First-principles data

Calculations on hole-type charge carriers in Ga₂Te₅ [No. 87] with PBEsol on HSE06 bands with spin–orbit coupling (remark: The mobility isn't shown to be converged with the carriers' mesh of wavevectors) yield an effective density of states (300 K) of 14 ×10¹⁹ per cm³, a modeled Seebeck coefficient at a carrier concentration of 1 × 10¹⁸ cm⁻³ and 300 K of 600 μV/K, a PF_max (model, 300 K) of 32 μW/(cm K²), an electronic dielectric constant of 12.9, an ε_s of 21.3 and an energy of the highest-frequency phonon mode of 29 meV.
Calculations on hole-type charge carriers in spinel ZnGa₂O₄ with PBEsol on HSE06 bands (remark: The mobility isn't shown to be converged with the carriers' mesh of wavevectors; Its two meshes differ by a factor of 1.5 or more, so the mobility and what follows from it may be far off; The power factor isn't converged with the carriers' mesh of wavevectors) yield an effective density of states (300 K) of 110 ×10¹⁹ per cm³, a modeled Seebeck coefficient at a carrier concentration of 1 × 10¹⁸ cm⁻³ and 300 K of 750 μV/K, a PF_max (model, 300 K) of 37 μW/(cm K²), an electronic dielectric constant of 3.70, an ε_s of 10.7 and an energy of the highest-frequency phonon mode of 85 meV.